r2SCAN gives AgI3 (space group P-6m2) a mean atomic volume of 48.5 Å3/atom.
r2SCAN gives NiCeP (space group P6₃/mmc, no. 194) a mean atomic volume of 18.0 Å3/atom.